Task: estimate the DFT (r2SCAN) result for La2CuAl (P21/m).
Answer: colour parameter L* 82, CIE 1976 a* coordinate -1, b* 4 and colour coordinate C* (CIELAB) 4